## a-Si3N4 with 4.3 NH2/nm² and 4.3 NH/nm², reaction [C2H5S2]* + Ru(tmm)(CO)3 → [C2H5S2]Ru(tmm)(CO)2* + CO (Ru(tmm)(CO)3 = tricarbonyl(trimethylenemethane)ruthenium) at a full inhibitor layer of 1,2-ethanedithiol (bound by ethanedithiol + NH2* → C2H5S2* + NH3; 3.4 per nm²), less one molecule per cell,, 1.16 nm² cell, gas at 10 Pa
transition-state theory on rev-vdW-DF2//r2SCAN+rVV10 results
remark: not checked against measurements; an unconfirmed saddle; its edge-sharing tetrahedra may be unusually reactive; one patch of a glass that a learned potential made; the reference layer relaxed to a lower form; the slab has a lower form; with estimated vibrations
log10 of the reverse rate constant in s⁻¹ (250 °C): 4.9
log10 of the reaction probability per collision (250 °C): -16.3